First-principles data

Calculations on a Bi atom (bonded to 3 N) of gaseous tris(dimethylamido)bismuth (Bi(NMe2)3) (isolated molecule) with PBEsol ΔSCF on r2SCAN+rVV10 geometries (remark: its lab check passed, but lacked some of these elements) yield a core-level Bi 4f7/2 binding-energy shift (relative to Bi bonded to 3 C in gaseous BiMe3) of 0.29 eV.
Calculations on a Bi atom (bonded to 3 O) of gaseous tris(tert-butoxo)bismuth (Bi(OtBu)3) (isolated molecule) with r2SCAN ΔSCF on r2SCAN+rVV10 geometries (remark: its lab check passed, but lacked some of these elements) yield a core-level Bi 4f7/2 binding-energy shift (relative to Bi bonded to 3 C in gaseous BiMe3) of 1.17 eV, an initial-state part of the Bi 4f7/2 shift (relative to Bi bonded to 3 C in gaseous BiMe3) of 1.26 eV and a final-state (screening) part of the Bi 4f7/2 shift (relative to Bi bonded to 3 C in gaseous BiMe3) of -0.09 eV.